Calculated properties

crystal, space group, theory, result
BaSr₄Zn, "P4/mmm, no. 123", r2SCAN, J_s 0.004 T; spin polarisation at the Fermi level -14 %
Eu₂Ge, "Pnma, no. 62", r2SCAN, small-sphere absorption in water over the 400–700 nm range 14 μm²/μm³; small-sphere absorption in water over the 700–1350 nm range 5.2 μm²/μm³
Y₆AuTe₂, "Pnma, no. 62", r²SCAN+rVV10, closest Y–Au contact distance 2.98 angstrom; closest Y–Te contact distance 3.07 angstrom
CuFeV₄O₁₂, "C2, no. 5", r²SCAN+U, electron effective mass in a direction tilted 5 degrees from the c axis 4.8 m0; effective electron mass in the b direction 7.8 m0; conduction-band effective mass 5° off the bc-plane normal 25 m0